DFT results

1. AlBN2 (P-62m, hexagonal), at 2 GPa: rev-vdW-DF2 (V − V_0)/V_0 -5.001 %